P4/mmm MnPt(110) on P63/mmc TlInS2(10-10) was studied in r2SCAN+rVV10, where its shortest nearest-neighbor distance across the interface equals 2.39 Å and its interface dipole barrier equals -0.510 eV.